Relaxed structures from a DFT study of Zr on C's site at the intrinsic stacking fault on (111) in C (Fd-3m)

They can include metastable forms, forms that only their symmetry keeps from distorting, and reference structures, such as a clean host or a free molecule. Many lattices were held, and may come from another functional. Learned potentials proposed many of the starting structures, and made any amorphous part.

A periodic cell with the fault and a point defect at one site (263 C and 1 Zr atoms), relaxed in r2SCAN:
264
Lattice="7.5537 -4.3611 0 0 8.7223 0 0 0 22.6721" pbc="T T T"
C 6.294 -2.18 1.506
C 0.002 0.001 1.503
C 2.518 0 1.508
C 5.034 0.001 1.503
C 1.26 2.18 1.509
C 3.777 2.18 1.508
C 6.296 2.181 1.506
C -0.001 4.361 1.506
C 2.518 4.358 1.503
C 5.037 4.361 1.506
C 1.259 6.54 1.506
C 3.777 6.541 1.506
C 5.036 -2.908 2.019
C 1.26 -0.726 2.019
C 3.776 -0.726 2.019
C 6.29 -0.724 2.014
C 0.001 1.453 2.019
C 2.518 1.453 2.025
C 5.035 1.453 2.019
C 1.259 3.633 2.019
C 3.777 3.633 2.019
C 6.3 3.637 2.014
C 0 5.815 2.019
C 2.518 5.809 2.014
C 6.286 -0.722 3.549
C 6.304 3.639 3.548
C 2.518 5.804 3.549
C 5.036 -2.908 3.558
C 7.552 -2.904 3.56
C 3.776 -0.731 3.56
C 2.518 1.453 3.572
C 5.038 1.457 3.56
C 1.255 3.635 3.56
C 3.781 3.635 3.56
C 0 5.815 3.558
C 1.261 7.992 3.56
C 6.298 -3.631 4.071
C 5.032 -1.453 4.071
C 7.536 -1.443 4.056
C 1.259 0.727 4.082
C 3.777 0.727 4.082
C 6.292 0.73 4.071
C 2.518 2.907 4.082
C 5.054 2.918 4.056
C 1.258 5.084 4.072
C 3.779 5.084 4.071
C 2.518 7.247 4.056
C 0.004 7.269 4.071
C 6.295 -3.626 5.614
C 5.028 -1.458 5.614
C 7.512 -1.43 5.581
C 1.239 0.715 5.631
C 3.798 0.715 5.632
C 6.295 0.736 5.614
C 2.518 2.931 5.631
C 5.078 2.931 5.581
C 1.252 5.083 5.614
C 3.785 5.083 5.614
C 2.518 7.219 5.581
C 0.008 7.264 5.614
C 6.272 -2.174 6.129
C 2.518 -0.101 6.11
C 5.042 -0.004 6.139
C 7.537 0.016 6.129
C 1.172 2.231 6.11
C 3.864 2.231 6.11
C 6.318 2.187 6.129
C 2.518 4.368 6.139
C 5.053 4.377 6.129
C 7.548 4.357 6.139
C 1.254 6.519 6.129
C 3.783 6.518 6.129
C 2.518 -0.424 7.618
C 0.892 2.392 7.618
C 4.144 2.392 7.618
C 6.229 -2.17 7.689
C 0.007 0.004 7.681
C 5.03 0.003 7.681
C 7.512 0.052 7.689
C 6.362 2.191 7.689
C 2.518 4.354 7.681
C 5.079 4.413 7.689
C 1.235 6.479 7.689
C 3.801 6.479 7.689
Zr 2.518 1.454 7.754
C 5.036 -2.908 8.201
C 7.462 -2.877 8.201
C 3.797 -0.822 8.201
C 6.272 -0.713 8.204
C 5.128 1.484 8.201
C 6.319 3.648 8.204
C 1.187 3.699 8.201
C 3.849 3.699 8.202
C 0 5.815 8.201
C 2.518 5.788 8.204
C 1.239 7.9 8.201
C 7.541 -2.9 9.75
C 3.778 -0.743 9.75
C 6.286 -0.722 9.75
C 5.05 1.461 9.75
C 1.246 3.642 9.75
C 6.304 3.639 9.75
C 2.518 5.804 9.75
C 1.259 7.98 9.75
C 5.036 -2.908 9.751
C 3.79 3.642 9.75
C 0.001 5.815 9.751
C 2.518 1.453 9.86
C 6.294 -3.632 10.272
C 5.035 -1.457 10.272
C 7.547 -1.45 10.268
C 1.259 0.726 10.272
C 3.778 0.726 10.272
C 6.297 0.729 10.272
C 2.518 2.908 10.272
C 5.043 2.911 10.268
C 1.256 5.088 10.272
C 3.78 5.088 10.272
C 0.002 7.266 10.272
C 2.518 7.261 10.268
C 6.293 -3.634 11.835
C 2.518 -1.455 11.833
C 5.037 -1.456 11.835
C 1.248 0.72 11.841
C 3.789 0.72 11.841
C 6.297 0.727 11.835
C 0 2.908 11.833
C 2.518 2.92 11.841
C 5.037 2.908 11.833
C 7.553 2.906 11.835
C 1.258 5.09 11.835
C 3.778 5.09 11.835
C 5.036 -2.908 12.356
C 7.551 -2.908 12.357
C 3.78 -0.729 12.357
C 6.296 -0.727 12.355
C 2.518 1.453 12.356
C 5.039 1.453 12.357
C 1.259 3.637 12.357
C 3.778 3.637 12.357
C 6.294 3.634 12.355
C 0 5.815 12.356
C 2.518 5.816 12.355
C 1.257 7.993 12.357
C 5.036 -2.908 13.917
C 7.553 -2.907 13.918
C 3.777 -0.729 13.918
C 6.295 -0.727 13.917
C 2.518 1.453 13.916
C 5.038 1.454 13.918
C 1.258 3.635 13.918
C 3.779 3.635 13.918
C 6.295 3.634 13.917
C 0 5.815 13.917
C 2.518 5.814 13.917
C 1.259 7.994 13.918
C 6.295 -3.634 14.435
C 2.518 -1.455 14.435
C 5.036 -1.454 14.435
C 1.259 0.727 14.434
C 3.778 0.726 14.434
C 6.295 0.727 14.435
C 0 2.908 14.435
C 2.518 2.907 14.434
C 5.037 2.908 14.435
C 1.259 5.088 14.435
C 3.777 5.088 14.435
C 0 7.268 14.435
C 6.295 -3.635 15.972
C 2.518 -1.454 15.972
C 5.036 -1.454 15.972
C 1.259 0.727 15.972
C 3.777 0.726 15.972
C 6.295 0.727 15.972
C 0 2.908 15.972
C 2.518 2.907 15.972
C 5.036 2.908 15.972
C 1.259 5.088 15.972
C 3.777 5.088 15.972
C 0 7.268 15.972
C 3.777 -2.181 16.485
C 6.295 -2.181 16.485
C 0 0 16.485
C 2.518 0 16.485
C 5.036 0 16.485
C 1.259 2.18 16.485
C 3.777 2.18 16.485
C 6.295 2.18 16.485
C 0 4.361 16.485
C 2.518 4.361 16.485
C 5.036 4.361 16.485
C 1.259 6.541 16.485
C 3.777 -2.181 18.024
C 6.295 -2.181 18.024
C 0 0 18.024
C 2.518 0 18.023
C 5.036 0 18.024
C 1.259 2.18 18.023
C 3.777 2.18 18.023
C 6.295 2.18 18.024
C 0 4.361 18.024
C 2.518 4.361 18.024
C 5.036 4.361 18.024
C 1.259 6.542 18.024
C 5.036 -2.908 18.537
C 1.259 -0.727 18.537
C 3.777 -0.727 18.536
C 6.295 -0.727 18.537
C 0 1.453 18.536
C 2.518 1.453 18.536
C 5.036 1.453 18.536
C 1.259 3.634 18.537
C 3.777 3.634 18.537
C 6.295 3.634 18.537
C 0 5.815 18.537
C 2.518 5.815 18.537
C 5.036 -2.908 20.075
C 1.259 -0.727 20.075
C 3.777 -0.727 20.075
C 6.295 -0.727 20.075
C 0 1.453 20.075
C 2.518 1.453 20.074
C 5.036 1.453 20.075
C 1.259 3.634 20.075
C 3.777 3.634 20.075
C 6.295 3.634 20.075
C 0 5.815 20.075
C 2.518 5.815 20.075
C 6.295 -3.635 20.588
C 2.518 -1.454 20.588
C 5.036 -1.454 20.588
C 1.26 0.727 20.587
C 3.777 0.727 20.587
C 6.295 0.727 20.588
C 0 2.907 20.588
C 2.518 2.907 20.587
C 5.036 2.907 20.588
C 1.259 5.088 20.588
C 3.777 5.088 20.588
C 0 7.268 20.588
C 6.295 -3.634 22.126
C 2.518 -1.454 22.127
C 5.036 -1.454 22.126
C 1.26 0.727 22.126
C 3.776 0.727 22.126
C 6.295 0.727 22.126
C 0 2.907 22.127
C 2.518 2.906 22.126
C 5.036 2.907 22.127
C 1.259 5.087 22.126
C 3.777 5.087 22.126
C 0 7.268 22.126
C 3.777 -2.181 22.639
C 6.295 -2.181 22.639
C 0.002 0 22.638
C 2.518 0 22.64
C 5.035 0 22.638
C 1.26 2.18 22.64
C 3.776 2.18 22.64
C 6.295 2.18 22.639
C 0 4.361 22.639
C 2.518 4.359 22.638
C 5.036 4.361 22.639
C 1.259 6.541 22.639

A periodic cell with the fault and a point defect at one site (263 C and 1 Zr atoms), relaxed in r2SCAN:
264
Lattice="7.5537 -4.3611 0 0 8.7223 0 0 0 22.6721" pbc="T T T"
C 6.292 -2.179 1.497
C 0.001 0.001 1.494
C 2.517 0.001 1.5
C 5.032 0.002 1.494
C 7.551 0.001 1.497
C 1.258 2.181 1.5
C 3.775 2.181 1.5
C 6.295 2.182 1.497
C 2.516 4.359 1.494
C 5.036 4.362 1.497
C 1.258 6.541 1.497
C 3.775 6.541 1.497
C 5.035 -2.907 2.011
C 7.552 -2.907 2.009
C 1.258 -0.726 2.009
C 3.775 -0.727 2.009
C 6.288 -0.723 2.005
C 2.517 1.454 2.015
C 5.034 1.454 2.009
C 7.552 1.454 2.011
C 1.258 3.635 2.009
C 3.775 3.635 2.009
C 6.299 3.638 2.005
C 2.517 5.809 2.005
C 5.034 -2.907 3.549
C 7.549 -2.904 3.546
C 3.774 -0.73 3.546
C 6.284 -0.721 3.536
C 5.037 1.457 3.546
C 7.552 1.454 3.549
C 1.254 3.636 3.545
C 3.779 3.636 3.546
C 6.303 3.64 3.537
C 2.517 5.805 3.536
C 1.258 7.992 3.546
C 2.517 1.454 3.557
C 7.533 -1.442 4.039
C 5.053 2.919 4.04
C 2.516 7.247 4.039
C 6.296 -3.631 4.06
C 5.031 -1.453 4.06
C 1.256 0.726 4.065
C 3.777 0.726 4.065
C 6.291 0.73 4.06
C 2.516 2.91 4.065
C 1.256 5.085 4.06
C 3.777 5.085 4.06
C 0.002 7.27 4.06
C 6.294 -3.627 5.603
C 5.028 -1.456 5.603
C 7.521 -1.435 5.557
C 1.247 0.722 5.607
C 3.786 0.721 5.608
C 6.292 0.734 5.603
C 2.516 2.92 5.607
C 5.065 2.926 5.558
C 1.252 5.085 5.603
C 3.78 5.085 5.603
C 2.516 7.233 5.558
C 0.004 7.267 5.603
C 6.278 -2.174 6.114
C 2.516 -0.066 6.082
C 5.036 -0.001 6.122
C 7.539 0.011 6.114
C 1.199 2.215 6.082
C 3.833 2.215 6.082
C 6.308 2.187 6.114
C 2.516 4.364 6.122
C 5.046 4.372 6.114
C 7.55 4.36 6.122
C 1.255 6.526 6.114
C 3.778 6.526 6.114
C 2.516 -0.364 7.542
C 0.941 2.364 7.542
C 4.091 2.363 7.543
C 6.241 -2.172 7.678
C 0.001 0.002 7.668
C 5.031 0.002 7.668
C 7.519 0.042 7.678
C 6.345 2.189 7.678
C 2.516 4.358 7.668
C 5.067 4.403 7.678
C 1.239 6.493 7.678
C 3.794 6.494 7.678
C 5.034 -2.907 8.191
C 7.486 -2.881 8.178
C 3.786 -0.797 8.178
C 6.276 -0.716 8.195
Zr 2.516 1.455 8.164
C 5.101 1.48 8.178
C 7.552 1.454 8.191
C 6.311 3.645 8.194
C 1.202 3.679 8.178
C 3.831 3.679 8.178
C 2.516 5.796 8.194
C 1.247 7.925 8.178
C 5.034 -2.907 9.744
C 6.283 -0.721 9.745
C 7.552 1.455 9.744
C 6.303 3.641 9.745
C 2.516 5.804 9.745
C 7.548 -2.896 9.752
C 3.768 -0.735 9.752
C 5.039 1.466 9.752
C 1.246 3.633 9.752
C 3.787 3.633 9.752
C 1.265 7.987 9.752
C 2.516 1.454 10.088
C 6.294 -3.63 10.268
C 5.03 -1.454 10.268
C 7.545 -1.449 10.271
C 1.247 0.721 10.339
C 3.786 0.722 10.339
C 6.292 0.732 10.268
C 2.516 2.921 10.339
C 5.042 2.913 10.271
C 1.255 5.086 10.268
C 3.778 5.086 10.268
C 0.003 7.268 10.268
C 2.517 7.26 10.271
C 2.517 -1.452 11.841
C 5.036 -1.456 11.838
C 7.553 -1.453 11.841
C 6.297 0.727 11.838
C 5.034 2.908 11.841
C 7.551 2.906 11.838
C 1.256 5.092 11.838
C 3.777 5.092 11.838
C 6.29 5.089 11.838
C 1.231 0.712 11.888
C 3.802 0.712 11.888
C 2.517 2.939 11.888
C 5.034 -2.907 12.358
C 7.542 -2.908 12.377
C 3.782 -0.734 12.377
C 6.295 -0.727 12.359
C 2.517 1.455 12.398
C 5.045 1.453 12.377
C 7.552 1.455 12.358
C 1.253 3.645 12.377
C 3.78 3.645 12.377
C 6.292 3.634 12.359
C 2.517 5.817 12.359
C 1.252 7.988 12.377
C 5.035 -2.907 13.923
C 7.547 -2.904 13.932
C 3.776 -0.732 13.932
C 6.292 -0.725 13.924
C 2.517 1.455 13.941
C 5.04 1.457 13.932
C 7.552 1.455 13.923
C 1.253 3.639 13.932
C 3.78 3.639 13.932
C 6.295 3.636 13.924
C 2.517 5.814 13.923
C 1.257 7.99 13.932
C 6.292 -3.633 14.443
C 5.035 -1.455 14.443
C 7.549 -1.451 14.446
C 1.255 0.726 14.449
C 3.778 0.726 14.449
C 6.295 0.728 14.443
C 2.517 2.911 14.449
C 5.038 2.91 14.446
C 7.552 2.907 14.443
C 1.257 5.09 14.443
C 3.777 5.09 14.443
C 2.517 7.266 14.446
C 5.036 -1.454 15.979
C 7.551 -1.452 15.98
C 1.256 0.727 15.981
C 3.777 0.727 15.981
C 6.295 0.727 15.979
C 2.517 2.91 15.981
C 5.036 2.909 15.98
C 7.551 2.908 15.979
C 1.257 5.09 15.979
C 3.776 5.09 15.979
C 6.292 5.088 15.979
C 2.517 7.268 15.98
C 3.776 -2.18 16.492
C 6.293 -2.18 16.492
C 2.517 0 16.491
C 5.036 0 16.491
C 7.553 0.001 16.492
C 1.257 2.182 16.491
C 3.776 2.182 16.491
C 6.294 2.181 16.492
C 2.517 4.363 16.491
C 5.034 4.363 16.492
C 7.551 4.362 16.491
C 1.257 6.543 16.492
C 7.552 -4.361 18.027
C 3.776 -2.18 18.027
C 6.294 -2.18 18.027
C 2.517 0 18.027
C 5.035 0 18.027
C 7.553 0.001 18.027
C 1.258 2.182 18.027
C 3.776 2.182 18.027
C 6.294 2.181 18.027
C 2.517 4.363 18.027
C 5.034 4.362 18.027
C 1.257 6.543 18.027
C 5.034 -2.907 18.539
C 7.552 -2.907 18.539
C 1.258 -0.726 18.539
C 3.776 -0.726 18.539
C 6.294 -0.726 18.539
C 2.517 1.455 18.538
C 5.035 1.454 18.539
C 7.552 1.455 18.539
C 1.258 3.635 18.539
C 3.776 3.635 18.539
C 6.293 3.635 18.539
C 2.516 5.816 18.539
C 5.034 -2.907 20.074
C 7.552 -2.907 20.074
C 1.258 -0.726 20.075
C 3.775 -0.726 20.075
C 6.294 -0.726 20.075
C 2.516 1.454 20.074
C 5.034 1.454 20.075
C 7.552 1.455 20.075
C 1.258 3.635 20.075
C 3.775 3.635 20.075
C 6.293 3.635 20.075
C 2.516 5.816 20.075
C 6.293 -3.633 20.586
C 2.516 -1.453 20.586
C 5.034 -1.453 20.586
C 7.552 -1.453 20.586
C 1.258 0.728 20.586
C 3.775 0.728 20.585
C 6.293 0.728 20.586
C 2.516 2.908 20.585
C 5.034 2.908 20.586
C 7.552 2.908 20.586
C 1.257 5.089 20.586
C 3.775 5.089 20.586
C 6.293 -3.633 22.121
C 2.517 -1.453 22.122
C 5.034 -1.453 22.121
C 7.553 -1.453 22.122
C 1.258 0.728 22.121
C 3.775 0.728 22.121
C 6.293 0.728 22.121
C 2.517 2.907 22.121
C 5.034 2.908 22.123
C 7.553 2.908 22.121
C 1.257 5.088 22.121
C 3.775 5.088 22.121
C 3.776 -2.18 22.633
C 6.293 -2.18 22.633
C 0 0.001 22.632
C 2.517 0.001 22.634
C 5.033 0.001 22.632
C 7.552 0.001 22.633
C 1.258 2.181 22.634
C 3.775 2.181 22.634
C 6.294 2.181 22.633
C 2.516 4.36 22.632
C 5.035 4.362 22.634
C 1.257 6.542 22.633

A periodic cell with the fault and a point defect at one site (263 C and 1 Zr atoms), relaxed in r2SCAN:
264
Lattice="7.5537 -4.3611 0 0 8.7223 0 0 0 22.6721" pbc="T T T"
C 6.3 -2.185 1.496
C 0.008 -0.003 1.49
C 2.524 -0.005 1.497
C 5.041 -0.005 1.494
C 1.264 2.176 1.496
C 3.783 2.175 1.496
C 6.302 2.176 1.494
C 0.005 4.356 1.496
C 2.523 4.353 1.489
C 5.043 4.357 1.494
C 1.264 6.535 1.493
C 3.783 6.535 1.495
C 3.784 -0.733 2.006
C 6.3 -0.731 2.007
C 0.007 1.449 2.006
C 2.524 1.448 2.011
C 5.043 1.447 2.006
C 1.265 3.628 2.006
C 3.783 3.629 2.004
C 6.308 3.634 1.999
C 0.006 5.809 2.008
C 2.524 5.801 1.999
C 5.043 5.81 2.008
C 1.265 7.99 2.004
C 5.046 -2.914 3.546
C 3.786 -0.738 3.542
C 6.302 -0.732 3.544
C 0.009 1.449 3.543
C 5.049 1.449 3.542
C 1.266 3.627 3.543
C 3.791 3.629 3.538
C 6.316 3.635 3.528
C 0.01 5.807 3.545
C 2.526 5.794 3.528
C 1.269 7.984 3.538
C 2.526 1.448 3.551
C 5.069 2.915 4.027
C 2.527 7.234 4.027
C 6.309 -3.636 4.056
C 5.046 -1.461 4.059
C 1.265 0.718 4.058
C 3.787 0.72 4.06
C 6.305 0.72 4.059
C 0.005 2.903 4.055
C 2.527 2.904 4.058
C 1.267 5.075 4.056
C 3.788 5.077 4.053
C 0.014 7.263 4.053
C 5.083 2.924 5.538
C 2.526 7.218 5.538
C 6.311 -3.632 5.6
C 5.047 -1.465 5.601
C 1.263 0.711 5.596
C 3.792 0.717 5.601
C 6.309 0.721 5.601
C 0.007 2.902 5.59
C 2.533 2.91 5.596
C 1.264 5.072 5.6
C 3.792 5.077 5.595
C 0.016 7.26 5.595
C 3.843 2.227 6.05
C 6.307 -2.182 6.121
C 2.51 -0.082 6.05
C 5.046 -0.007 6.111
C 1.262 2.178 6.12
C 6.321 2.181 6.101
C 0.007 4.35 6.121
C 2.527 4.356 6.119
C 5.062 4.372 6.105
C 1.262 6.512 6.105
C 3.789 6.517 6.101
C 0.009 8.716 6.119
C 2.449 -0.389 7.484
C 4.079 2.434 7.484
C 5.038 -0.002 7.646
C 1.164 2.235 7.636
C 6.289 -2.175 7.679
C 7.546 0.001 7.679
C 6.351 2.19 7.663
C 2.524 4.359 7.67
C 5.077 4.415 7.674
C 1.233 6.478 7.674
C 3.796 6.488 7.663
C 0.004 8.717 7.67
C 5.058 -2.898 8.187
C 7.551 -2.9 8.194
C 3.769 -0.822 8.15
C 6.292 -0.726 8.192
C 5.114 1.508 8.15
C 1.25 3.632 8.194
C 6.312 3.65 8.19
C 3.832 3.709 8.167
C 0.003 5.79 8.187
C 2.513 5.792 8.19
C 1.222 7.91 8.167
Zr 2.895 1.236 8.324
C 5.025 -2.899 9.741
C 6.276 -0.716 9.742
C 7.54 1.458 9.741
C 6.292 3.649 9.743
C 2.504 5.809 9.743
C 7.534 -2.898 9.76
C 3.742 -0.733 9.752
C 5.023 1.487 9.752
C 1.241 3.646 9.76
C 3.773 3.64 9.75
C 1.252 7.995 9.75
C 2.418 1.511 10.122
C 6.279 -3.621 10.269
C 5.018 -1.444 10.263
C 7.535 -1.443 10.273
C 6.277 0.736 10.263
C 5.028 2.927 10.271
C 7.543 2.913 10.265
C 1.239 5.094 10.269
C 3.766 5.094 10.265
C 2.497 7.265 10.271
C 1.205 0.731 10.361
C 3.748 0.743 10.365
C 2.487 2.952 10.361
C 5.021 -1.445 11.836
C 7.539 -1.446 11.844
C 6.279 0.735 11.836
C 5.019 2.918 11.843
C 7.535 2.912 11.839
C 1.24 5.101 11.84
C 3.763 5.101 11.839
C 6.273 5.097 11.84
C 2.5 7.277 11.843
C 1.205 0.715 11.904
C 3.772 0.729 11.895
C 2.501 2.959 11.904
C 5.019 -2.898 12.358
C 7.523 -2.901 12.385
C 3.764 -0.725 12.376
C 6.28 -0.719 12.359
C 2.494 1.467 12.411
C 5.027 1.463 12.376
C 7.536 1.463 12.358
C 6.277 3.642 12.36
C 1.237 3.656 12.385
C 3.766 3.656 12.384
C 2.502 5.825 12.361
C 1.234 7.992 12.384
C 5.022 -2.9 13.924
C 7.532 -2.898 13.938
C 3.763 -0.725 13.933
C 6.279 -0.719 13.924
C 2.502 1.462 13.949
C 5.027 1.463 13.933
C 7.539 1.461 13.924
C 1.239 3.646 13.938
C 3.77 3.647 13.937
C 6.283 3.642 13.926
C 2.505 5.82 13.926
C 1.244 7.994 13.937
C 5.023 -1.448 14.444
C 7.537 -1.445 14.449
C 6.283 0.733 14.444
C 5.026 2.916 14.448
C 7.539 2.912 14.446
C 1.244 5.097 14.446
C 3.765 5.097 14.446
C 6.279 5.095 14.446
C 2.505 7.271 14.448
C 1.242 0.731 14.454
C 3.766 0.732 14.451
C 2.505 2.918 14.454
C 5.027 -1.45 15.98
C 7.542 -1.448 15.982
C 1.247 0.73 15.984
C 3.769 0.73 15.983
C 6.286 0.731 15.98
C 2.508 2.915 15.984
C 5.028 2.912 15.982
C 7.542 2.911 15.981
C 1.249 5.095 15.981
C 3.767 5.095 15.981
C 6.283 5.092 15.981
C 2.508 7.271 15.982
C 3.768 -2.176 16.493
C 6.285 -2.177 16.493
C 2.509 0.003 16.493
C 5.028 0.003 16.493
C 7.544 0.005 16.493
C 1.249 2.185 16.493
C 3.769 2.185 16.493
C 6.286 2.184 16.493
C 2.509 4.367 16.493
C 5.026 4.365 16.493
C 7.543 4.364 16.493
C 1.249 6.546 16.493
C 6.288 -2.179 18.028
C 2.512 0.002 18.028
C 5.03 0.002 18.028
C 7.547 0.002 18.028
C 1.252 2.183 18.028
C 3.771 2.183 18.028
C 6.288 2.182 18.028
C 2.512 4.364 18.028
C 5.029 4.363 18.028
C 7.546 4.363 18.028
C 1.252 6.544 18.028
C 3.771 6.544 18.028
C 7.548 -2.906 18.539
C 3.771 -0.725 18.539
C 6.289 -0.725 18.539
C 2.512 1.455 18.538
C 5.03 1.455 18.539
C 7.548 1.455 18.539
C 1.253 3.636 18.539
C 3.771 3.636 18.539
C 6.289 3.636 18.539
C 2.512 5.817 18.539
C 5.03 5.816 18.539
C 1.253 7.997 18.539
C 7.551 -2.908 20.074
C 3.774 -0.727 20.074
C 6.292 -0.727 20.074
C 2.516 1.453 20.073
C 5.033 1.453 20.074
C 7.551 1.453 20.074
C 1.256 3.634 20.074
C 3.774 3.634 20.074
C 6.292 3.634 20.074
C 2.515 5.815 20.074
C 5.033 5.815 20.074
C 1.256 7.995 20.074
C 5.034 -1.455 20.585
C 7.552 -1.455 20.585
C 1.258 0.726 20.584
C 3.775 0.726 20.585
C 6.293 0.726 20.585
C 2.516 2.906 20.584
C 5.034 2.906 20.585
C 7.552 2.907 20.585
C 1.257 5.087 20.585
C 3.775 5.087 20.585
C 6.293 5.087 20.585
C 2.516 7.268 20.585
C 5.037 -1.457 22.12
C 1.261 0.725 22.119
C 3.778 0.724 22.12
C 6.296 0.724 22.12
C 0.001 2.905 22.121
C 2.519 2.904 22.119
C 5.037 2.905 22.121
C 1.26 5.085 22.12
C 3.778 5.085 22.12
C 6.296 5.086 22.12
C 0.002 7.266 22.12
C 2.519 7.266 22.121
C 6.297 -2.184 22.632
C 0.004 -0.002 22.629
C 2.521 -0.003 22.632
C 5.038 -0.003 22.631
C 1.262 2.177 22.632
C 3.779 2.177 22.632
C 6.298 2.177 22.631
C 0.002 4.358 22.632
C 2.52 4.356 22.629
C 5.038 4.358 22.631
C 1.261 6.538 22.631
C 3.779 6.538 22.632
